Calculated properties

Task: estimate the r2SCAN result for Na14Cd3Sb4O20 [P1, No. 1].
Answer: ΔEf -1.72 eV atom⁻¹

Q: What does r²SCAN+rVV10 give for Ca4N2Se [Fd-3m, No. 227]?
A: The ΔEf is -1.31 eV atom⁻¹.